## the Σ79 (10 7 3)[-111] symmetric tilt grain boundary in bcc W
GGA-PBEsol results
remark: the same calculation in r2SCAN missed its lab check
excess energy of the grain boundary per unit area: 2.635 J/m2

## Σ29 (520)[001] symmetric tilt grain boundary in fcc Rh
r²SCAN results
remark: this method missed its lab check
excess energy of the grain boundary per unit area: 1.619 J/m2
excess volume divided by interface area, δV: 0.36 Å

## Σ17 (223)[1-10] symmetric tilt grain boundary in fluorite CoSi2
r²SCAN results
remark: not checked against measurements; may include another fault beside the boundary; a lower structure may exist; may depend on the cell's size; the boundary is a wide layer
excess energy of the grain boundary per unit area: 1.354 J/m2
excess volume divided by interface area, δV: 0.14 Å

## Σ25 (430)[001] symmetric tilt grain boundary in CsCl-type RhAl
GGA-PBEsol results
remark: not checked against measurements; may depend on the cell's size
excess energy of the grain boundary per unit area: 1.453 J/m2

## Ag (fcc) Σ=3 asymmetric tilt boundary, GB planes (110)/(114), rotation axis [1-10]
RPBE results
remark: the same calculation in r2SCAN missed its lab check
excess energy of the grain boundary per unit area: 0.222 J/m2

## Σ11 (7 7 10)/(1 1 14)[1-10] asymmetric tilt grain boundary in bcc Ta
r²SCAN results
remark: this method missed its lab check; a lower structure may exist; may depend on the cell's size
excess energy of the grain boundary per unit area: 1.374 J/m2
excess volume divided by interface area, δV: 0.20 Å

## 33.3° [111] asymmetric tilt grain boundary (-1 7 -6)/(-2 3 -1) in fcc Ir
GGA-PBEsol results
remark: not checked against measurements
excess energy of the grain boundary per unit area: 2.1 J/m2

## the (334)[1-10] symmetric tilt grain boundary in C11b MoSi2
RPBE results
remark: not checked against measurements
excess energy of the grain boundary per unit area: 1.933 J/m2

## asymmetric 48.6° grain boundary (2 -5 0)/(-14 -1 8) (Σ87) in CsCl-type NiAl
r²SCAN results
remark: not checked against measurements
excess energy of the grain boundary per unit area: 1.44 J/m2

## Σ79 (10 7 3)[-111] symmetric tilt grain boundary in fcc Cu
RPBE results
remark: the same calculation in r2SCAN missed its lab check
excess energy of the grain boundary per unit area: 0.793 J/m2

## Σ73 (981)[-111] symmetric tilt grain boundary in fcc Al
r²SCAN results
remark: this method missed its lab check; a lower structure may exist; may depend on the cell's size
excess energy of the grain boundary per unit area: 0.439 J/m2
excess volume divided by interface area, δV: 0.24 Å

## the (10-12)[1-210] symmetric tilt grain boundary in hcp Ru
RPBE results
remark: the same calculation in r2SCAN missed its lab check
excess energy of the grain boundary per unit area: 0.877 J/m2